amorphous SiO2 (1.4 free OH per nm²), ligand transfer O* + WOF4 → O-WOF3* + F*, which hands F to a top Si atom (originally bonded to 4 O), 1.45 nm² cell / r2SCAN+rVV10 (remark: one patch of a glass that a learned potential made; the site is in a strained three-membered ring; the surface is metastable, as it has a lower form) / TS Bader partial charge on the reacting Si atom 3.33 e / TS Bader partial charge on the reacting O atom -1.55 e / TS Bader partial charge on the reacting W atom 3.25 e / TS Bader partial charge on the reacting F atom -0.79 e